Simulation summary

Calculations on NH3 adsorbed on Ru(0001) already carrying 2.9 PF3 adsorbates per square nanometre (lateral cell area: 1.02 nm²) with optB88-vdW//rev-vdW-DF2 (remark: the same calculation in rev-vdW-DF2 missed its lab check on clean surfaces) yield an adsorption energy E_ads (negative = bound) of -1.38 eV and an adsorption energy relative to that on the clean surface (positive = destabilized) of -0.21 eV.

With DFT-r2SCAN, we obtain for Ta on Ti's site in amorphous Ti35Al15N50 (mean over sites) (remark: not checked against measurements; a learned potential made the glass; some hops don't start from their lowest state; sites were chosen for an easy hop of the host's atom) an E_bind to an adjacent Ti vacancy (> 0 for attraction) of 0.10 eV.

With r²SCAN+rVV10//rev-vdW-DF2, we obtain for the reaction Ni(CH2CHCH2)(Cp)* → Ni(cyclo[CCHCHCHCH])(CH2CHCH2)* + H* on Al/Ni-terminated NiAl(110) precovered with 3.0 (Cp) per nm² (lateral cell area: 1.64 nm²) (remark: the same calculation in rev-vdW-DF2 missed its lab check on clean surfaces' barriers) a reaction barrier measured from the adsorbed reactant of 1.55 eV and an E_TS − E(gas-phase reactant) of 0.95 eV.

With DFT-HSE06, we obtain for P on Ge's site next to Y on Ge's site in alpha-quartz GeO2 (P3121) (in its lowest form at each charge) (remark: not checked against measurements) a V_rel (q = 0) of 18.3 Å^3, a rate of change of formation energy with (001) in-plane biaxial tensile strain at charge 0 of -70 meV/%, a rate of change of the formation energy with uniaxial-stress tensile strain along [100], q = 0, lowest value over orientations of -64 meV/% and a strain derivative of the defect formation energy for uniaxial stress along [100] (tensile strain positive), charge state 0, maximum over defect orientations of 41 meV/%.

With r²SCAN+rVV10, we obtain for Co5 adsorbed on NH2-terminated α-cristobalite SiO2(101) with 4.9 groups per nm² (most stable cluster geometry obtained, surface reaction not included) (remark: this method missed its lab check; may include a change of the surface itself; rests on an intact structure that is metastable against reacting with the surface; the surface is metastable, as it has a lower form) an E_detach (one atom to an isolated adatom) of 1.58 eV and an energy to split into supported clusters of 3 and 2 atoms of 2.63 eV.

With ωB97M-V/SMD//B3LYP-D4, we obtain for the first transition state in the aqueous cleavage of the Sn-O bond of Sn(OH)3-OIn(OH)2(H2O) (a cluster model of an oxide of In, Ga, Zn or Sn, such as IGZO or ITO) by oxalic acid (3 further explicit waters, etchant at 1 mol/L, a path on which the metal first binds the new group; at this point: Sn-O forms) a Wiberg bond order (WBO) of the forming tin–oxygen bond of 0.06.

Calculations on P_Al at the Σ5 (210)[001] STGB of CsCl-type RuAl (solute concentration at the boundary of 1 atom/1.19 nm²) with DFT-r2SCAN (remark: not checked against measurements; the host has moments that may be an artifact) yield a ΔW_sep per solute atom (Rice-Wang), as-cleaved solute site, negative for embrittlement of 0.45 eV, a change in work of separation per unit area (solute left in its as-cleaved position) of 0.06 J m⁻² and a solute segregation energy to the free surface of RuAl, substitutional bulk reference, no migration to another surface site after cleavage (negative favours segregation) of -0.39 eV.

Calculations on an O atom (bonded to 3 Ga; 3.01 Å from the defect) at an O vacancy (charge +2; the missing O was bonded to 2 Ga and 2 Zn; nearest metals Zn at 2.1 Å, Ga at 2.5 Å, Ga at 2.6 Å, Ga at 2.6 Å and Zn at 2.7 Å) in amorphous GaZnO_x (Ga/Zn = 1/2) with DFT-r2SCAN (remark: not checked against measurements; a learned potential made the glass; without the cell's charged background, about 0.2 eV higher per unit of positive charge; with the core hole its sign may differ) yield an initial-state O 1s core-level binding energy shift relative to the O average in the defect-free film of 0.09 eV and an O 1s binding energy shift in the initial-state approximation, relative to the same atom without the defect of 0.00 eV.

Calculations on iridium vacancy hopping in IrAl (Pm-3m) (diffusion of the material's own atoms) with DFT-r2SCAN (remark: not checked against measurements; the ideal crystal is unstable in this method; activation energies built on it missed their lab check) yield a migration energy for three-dimensional diffusion of 5.16 eV.

With DFT-HSE06, we obtain for an O vacancy close to the o-HfO2(100)/a-Al2O3 heterointerface (depth 5.8 Å in o-HfO2 (from interface 2), 3-fold Hf-coordinated site) (remark: one site in one model; this method missed its lab check) an E(+1/0) − E_V, with E_V of amorphous Al2O3 of 3.58 eV, a depth of the (+1/0) defect level below the conduction band edge of amorphous Al2O3 of 1.86 eV, a Fermi energy, from the orthorhombic HfO2 VBM, at which charge states 0 and -2 are equally stable of 5.39 eV, a trap depth ε(0/-2) below the o-HfO2 CBM of 0.64 eV, an E(0/-2) − E_V, with E_V of amorphous Al2O3 of 4.83 eV and a depth of the (0/-2) defect level below the conduction band edge of amorphous Al2O3 of 0.61 eV.

Calculations on an H atom (neighbours Zn at 1.64 Å (which has 4 O); nearest O at 2.69 and 2.83 Å) at interstitial H (charge -1; as H on metal; nearest metals Zn at 1.6 Å, Zn at 2.4 Å, In at 2.7 Å, In at 3.3 Å and In at 3.4 Å) in amorphous InZnO_x (In/Zn = 2/1) with DFT-r2SCAN (remark: such values missed their lab check, which had only other elements; a learned potential made the glass; usually not the lowest form at this charge) yield an electric quadrupole coupling constant C_Q of the ²H nucleus of 0.053 MHz and a η (EFG) of 0.14.

With optB88-vdW//rev-vdW-DF2, we obtain for the decomposition of surface-bound SiH3Cl to surface-bound SiH2Cl and H on Si-terminated IrSi(011) (b < a < c) bearing an F precoverage of 5.1 per nm² (lateral cell area: 1.57 nm²) (remark: the same calculation in rev-vdW-DF2 missed its lab check on clean surfaces' barriers; it may split as it lands) a reaction barrier measured from the adsorbed reactant of 0.13 eV.

Calculations on the etch reaction Ni(s) + 2 HCl(g) + CO(g) → NiCl2(CO)(g) + H2(g) of Ni (bulk) (Fm-3m) with rev-vdW-DF2//r²SCAN+rVV10 (remark: not checked against measurements; another spin state is close in energy) yield an overall reaction energy, normalised to the number of atoms removed of 0.57 eV.

Calculations on the reaction Si2Cl6* → 2 SiCl3* on Si-terminated C54-TiSi2(111) precovered with 3.7 N(CH3)2 per nm² (1.36 nm² cell) with r²SCAN+rVV10//rev-vdW-DF2 (remark: the same calculation in rev-vdW-DF2 missed its lab check on clean surfaces' barriers; only an estimate, as no saddle converged; the clean surface's value is doubtful; it binds differently on the clean surface) yield a TS energy shift, covered minus clean surface, gas-referenced of 1.24 eV.

Calculations on the aqueous cleavage of the Ti-N bond of Ti(OH)3-NHTi(OH)3 (a cluster model of the oxidised surface of a nitride of Ti) by NH2OH (by its O) (3 further explicit waters, etchant at 1 mol/L, a path on which the metal first binds the new group) with ωB97M-V/C-PCM//B3LYP-D4 (remark: this method missed its lab check; the change with temperature is unreliable; rough, as its top isn't a saddle; the metal has fewer neighbors than in many solids, so may react far more easily than its film; the metal may hold too few waters; ωB97M-V's barriers on metals are below measured ones; forms with a further bridge, which can be much lower, were left out) yield a log10 of the Eyring rate constant per bond (s⁻¹) at 80 °C and 1 M etchant of 9.3.

Calculations on CH3C(CH2)NC(CH2)NC(CH2)CH3 on η2-CuAl(001), Al/Cu termination, axes chosen so that b < c < a with RPBE//rev-vdW-DF2 (remark: the same calculation in rev-vdW-DF2 missed its lab check) yield a formation energy relative to CH4(g), NH3(g) and H2(g) of 10.03 eV.

With r²SCAN+rVV10, we obtain for one Xe atom in GeSe2 in the amorphous state (most favorable site in one cell, center to nearest glass atom 1.84 Å before insertion, shortest contact after insertion 3.60 Å for Xe–Se, no thermal motion) (remark: a learned potential made the glass; counted from a lower form of the glass) a Bader atomic charge Q(Xe) of 0.01 e, a largest shift in position of a host atom of 2.22 angstrom and a deformation energy of the glass of 0.09 eV.

Calculations on ZrO2 + 3.12 at.% Zn (cation basis), orthorhombic Pbca, antipolar, with 1.56% of O sites empty to balance the dopant charge (in-plane lattice fixed to the polar phase's (111) plane at 0% biaxial strain, most stable orientation of this phase, one Zr31ZnO63 special quasirandom structure) with r²SCAN+rVV10 yield an average Bader charge of Zn of 1.37 e, an average Bader charge of Zr of 2.69 e and an average Bader charge of O of -1.34 e.

Calculations on Mo(CH2CHCH2)4* dissociation to Mo(CH2CHCH2)3(CH2CHCH)* + H* on NH/Mo(110) with 9.1 NH species/nm² (lateral cell area: 1.75 nm²) with rev-vdW-DF2 (remark: the layer has a lower arrangement that the search missed; the layer rearranges into a higher form than its reference, and a lower one may exist; a lower path may have been missed) yield a transition-state C–H bond length for the bond being broken of 1.54 angstrom, an imaginary frequency of the transition state (magnitude, rigid slab) of 1195 cm⁻¹, a Bader charge on the adsorbate in the transition state (net) of -1.99 e and a zero-point energy correction to the forward activation energy of -0.18 eV.

With DFT-HSE06, we obtain for the scandium-tantalum pair (Sc_Hf–Ta_Hf) in HfO2 (Pca21) (charge +1, spin 1/2, about C1 symmetry, nucleus: O with 2 Hf at 2.02 to 2.12 Å and 1 Sc at 2.14 Å, 2.67 Å from the atom with the most spin) (remark: the electron may be partly the host's own) an isotropic part of the ¹⁷O hyperfine tensor of -6.44 MHz, a ¹⁷O anisotropic HFCC A_aniso (A∥ = A_iso + 2A_aniso) of -7.48 MHz, a N↑ − N↓ in the atom's Voronoi cell of 0.042 electrons, an atomic s spin population ρ_s (PAW sphere) of 0.001 electrons and a PAW-sphere p spin population of the atom of 0.038 electrons.

With DFT-r2SCAN, we obtain for BAs (F-43m) (in compression along [111], other stresses relaxed) a volumetric strain (expansion positive) under 12% compressive strain of -8.8 %, a volumetric strain (expansion positive) under 14% compressive strain of -10.0 %, a volumetric strain (expansion positive) under 16% compressive strain of -11.2 %, a volumetric strain (expansion positive) under 18% compressive strain of -12.3 %, a volumetric strain (expansion positive) under 20% compressive strain of -13.4 % and a volumetric strain (expansion positive) under 22% compressive strain of -14.2 %.

Calculations on Al-terminated Ni2Al3(10-11) with an adlayer of Ni atoms (lateral cell area: 1.21 nm²) with optB88-vdW//rev-vdW-DF2 (remark: not checked against measurements; at best metastable in rev-vdW-DF2) yield an E_form per adsorbate (mean, 24.0 nm⁻², μ_Ni = bulk Ni) of 0.04 eV.

With ωB97M-V/C-PCM//B3LYP-D4, we obtain for the aqueous cleavage of the Si-H bond of Si(CH3)3-H (a cluster model of hydrogen-rich SiC or SiCO) by water (extra explicit H2O: 3, medium: pure water, mechanism: direct with no adduct) (remark: this method missed its lab check) a ΔG_RC relative to isolated reactants (T = 25 °C) of 29.0 kJ mol⁻¹, a relative Gibbs free energy of TS1 (Si-O bond making, Si-H bond breaking, 25 °C, separated reactants = 0) of 168.7 kJ mol⁻¹, a Gibbs energy with respect to the infinitely separated reactants of the intermediate with the bond cleaved and a new group attached to the centre at 25 °C of 159.2 kJ mol⁻¹, a Gibbs free energy of the second transition state (H transfer) relative to the separated reactants at 25 °C of 181.9 kJ mol⁻¹ and a ΔG of the product complex vs. separated reactants (25 °C) of -60.9 kJ mol⁻¹.

With DFT-HSE06, we obtain for the gallium-scandium pair (Ga_Mg–Sc_Mg) in MgO (Fm-3m) (charge +1, spin 1/2, about C2v symmetry, nucleus: Sc with 6 O at 2.09 to 2.12 Å, part of the defect, 3.07 Å from the atom with the most spin) (remark: not checked against measurements; this charge is never the stable one) an eQV_zz/h at the ⁴⁵Sc nucleus of -7.42 MHz and a quadrupole asymmetry parameter of 0.11.

With RPBE on r²SCAN geometries, we obtain for the recoil ejection of AlF from the surface of clean Al(100) surface after addition of 12.6 F/nm² (kick along the outward normal to the group AlF as a whole with ligands that it shared with its neighbours, which has 5 Al-F, 2 Al-Al and 1 F-Al bonds to the surface and whose Al lies 1.16 Å below the highest atom, 1.27 nm² cell at 0 K) (remark: the same calculation in r2SCAN missed its lab check on differences between elements' cohesive energies) a frozen-fragment dissociation energy for loss of neutral AlF of 7.40 eV.

Calculations on one CO molecule in As2Se3 in the amorphous state (at the minimum-energy site of one simulation cell, centre 2.88 Å from the closest atom of the guest-free glass, closest contact O···Se = 3.19 Å) with r²SCAN on r²SCAN+rVV10 geometries (remark: not checked against measurements; a learned potential made the glass) yield an incorporation energy E_inc (free-gas reference, negative means bound) of 0.10 eV.

With r²SCAN + harmonic transition-state theory, we obtain for O vacancy in the vicinity of the a-SiO2/a-La2O3 interface (5.9 Å into the amorphous SiO2 from interface 1, total charge +1, reaction: Si-H-Si → Si-Si + H on a nearby anion) (remark: one path at one site in one model; only H's modes are counted; no tunnelling; not checked against measurements) a forward H/D kinetic isotope effect at 125 °C of 1.8 and a forward H/D kinetic isotope effect at 400 °C of 1.5.

Calculations on Cd on Sn's site in rutile SnO2 (P42/mnm) (charge +1, spin 3/2, about C1 symmetry, nucleus: Sn with 6 O at 1.99 to 2.11 Å, 2.11 Å from the atom with the most spin) with DFT-HSE06 (remark: the isotropic part lacks core polarization) yield a smallest-magnitude ¹¹⁹Sn A-tensor principal component of 48.6 MHz, an intermediate-magnitude principal value of the ¹¹⁹Sn hyperfine tensor of 51.1 MHz and a largest-magnitude principal value of the ¹¹⁹Sn hyperfine tensor of 54.9 MHz.

Calculations on the first transition state for hydrolysis of the Si-O bond of the SiGe cluster model SiH(GeH3)2-OH in aqueous solution (3 further explicit waters, in pure water, associative path; at this point: Si-O forms and 2 H transfers) with B3LYP-D4/C-PCM yield a r(Si–O_leaving) of 1.712 angstrom, an abs(ν_imag) of 413 cm⁻¹, a Si-O distance (forming bond) of 1.778 angstrom and a ∠(forming bond, bond to LG) of 91 deg.

Calculations on interstitial F next to interstitial H in wurtzite GaN (P63mc) (net spin 1 μB at charge +1 and 0 μB at charge 0, in a metastable form at charge 0) with r²SCAN + one-dimensional multiphonon theory with HSE06 coupling (remark: the same atoms are lower as another defect; one charge would lose its carrier to a band; other routes probably dominate; such values missed their lab check badly, and real capture can be far faster) yield an electron capture cross-section σ_n at 300 K via direct multiphonon emission, defect charge q = +1 before capture of 4.8e-17 cm².

With HSE06 + one-dimensional multiphonon theory, we obtain for C on O's site in hexagonal La2O3 (P-3m1) (net spin 1 μB at charge +3 and 2 μB at charge +2, in a metastable form at charge +2) (remark: one charge is never the lowest (negative U); a lower electronic state was found; the carrier changes its orbital on the way; from an extrapolated curve; near or past the s-wave limit, so it only shows fast capture; such values missed their lab check badly, and real capture can be far faster) an electron capture cross-section σ_n at 300 K via direct multiphonon emission, defect charge q = +3 before capture of 2.6e-13 cm², an electron capture cross-section σ_n at 150 K via direct multiphonon emission, defect charge q = +3 before capture of 6.2e-13 cm², an electron capture cross-section σ_n at 450 K via direct multiphonon emission, defect charge q = +3 before capture of 1.5e-13 cm², an electron capture coefficient C_n at 300 K by direct multiphonon capture, initial charge state +3 of 3e-06 cm³/s and an E_a of the electron capture cross section around 300 K, defect initially in charge state +3 of -0.03 eV.

Calculations on iridium at the aluminum position (Ir_Al) in zinc-blende AlP (F-43m) (chemical potentials referenced to the elemental phases) with rev-vdW-DF2 with HSE06 band edges (remark: not checked against measurements) yield a ΔH_f (E_F = E_VBM + E_g/2) of 2.75 eV and a lowest-formation-energy charge state at midgap of 0.00 e.